Calculated properties

DD-r²SCANH predicts that CuH₆N₂Br [C2/c] has a calculated widest band gap in the vicinity of the Fermi level of 4.912 eV and a calculated HOMO-LUMO gap of 4.912 eV.